Simulation summary

Task: estimate the DFT (r2SCAN) result for the (131) B33 HfPt surface.
Answer: γ_surf 1.99 J/m2

Task: estimate the r2SCAN+rVV10 result for the (210) BiO3Ra surface [Pm-3m, No. 221].
Answer: γ_surf 0.86 J/m2